Q: What does DFT (r2SCAN) give for CoPt5 (Cmmm)?
A: The magnetization M is 0.60 μ_B/atom.

Q: What does DFT (r2SCAN) give for WZn3O6 (R3, rhombohedral)?
A: The magnetization M is 0.00 μ_B/atom.

Q: What does r2SCAN+rVV10 give for Bi16Al31ZrSb16 (C2, monoclinic) (remark: the magnetic order is undecided)?
A: The magnetization M is 0.02 μ_B/atom.

Task: estimate the DFT (r2SCAN) result for Dy5BS4 (I4/m, tetragonal) (remark: 4f moments left out).
Answer: magnetization M 0.00 μ_B/atom

Task: estimate the DFT (r2SCAN) result for SnTa8 (R-3, rhombohedral).
Answer: magnetization M 0.00 μ_B/atom

Q: What does DFT (r2SCAN) give for AlAuV6 (Pm-3, cubic)?
A: The magnetization M is 0.00 μ_B/atom.

Q: What does DFT (r2SCAN) give for Cs4OBr2 (I4/mmm, tetragonal)?
A: The magnetization M is 0.00 μ_B/atom.

Q: What does DFT (r2SCAN) give for NbTi3O (Pm-3m, cubic)?
A: The magnetization M is 0.00 μ_B/atom.

Q: What does hybrid DFT (HSE06) give for Mg3Se2S (Cmc21)?
A: The magnetization M is 0.00 μ_B/atom.

Task: estimate the DFT (r2SCAN) result for CuAlOSe (P21/c).
Answer: magnetization M 0.00 μ_B/atom

Task: estimate the DFT (r2SCAN) result for YNiSb (F-43m).
Answer: magnetization M 0.00 μ_B/atom

Task: estimate the r2SCAN+rVV10 result for ordered Hf0.5Zr0.5Tc (Fm-3m, cubic).
Answer: magnetization M 0.00 μ_B/atom

Q: What does DFT (r2SCAN) give for ZrTi2O6 (Pbcn)?
A: The magnetization M is 0.00 μ_B/atom.

Task: estimate the r2SCAN+rVV10 result for SnRhCuS4 (P4122, tetragonal).
Answer: magnetization M 0.00 μ_B/atom

Q: What does r2SCAN0 give for Sc2MgO4 (Fd-3m, cubic)?
A: The magnetization M is 0.00 μ_B/atom.

Q: What does DFT (r2SCAN) give for V2RaO6 (Pnma, orthorhombic)?
A: The magnetization M is 0.00 μ_B/atom.

Q: What does DFT (r2SCAN) give for L12 Sn3La (Pm-3m, cubic)?
A: The magnetization M is 0.00 μ_B/atom.

Task: estimate the r2SCAN+rVV10 result for Cd5Tl2Se8 (I-4m2, tetragonal).
Answer: magnetization M 0.00 μ_B/atom

Task: estimate the DFT (r2SCAN) result for LaNbO4 (P21/c).
Answer: magnetization M 0.00 μ_B/atom

Q: What does DFT (r2SCAN) give for Ga2Ta3Hf (Fmm2, orthorhombic)?
A: The magnetization M is 0.00 μ_B/atom.

Q: What does DFT (r2SCAN) give for Zn5Au7La (Imm2, orthorhombic)?
A: The magnetization M is 0.00 μ_B/atom.

Task: estimate the DFT (r2SCAN) result for TiCl (Fm-3m, cubic).
Answer: magnetization M 0.00 μ_B/atom

Q: What does hybrid DFT (HSE06) give for Ag4AlIr3S8O32 (C2/m, monoclinic)?
A: The magnetization M is 0.00 μ_B/atom.

Task: estimate the r2SCAN+U result for DyCrO3 (Pnma) (remark: 4f moments left out).
Answer: magnetization M 0.00 μ_B/atom